At the r2SCAN level, ZrTaN3 (space group Pnma) shows a SOC-corrected cohesive energy of 6.96 eV atom⁻¹.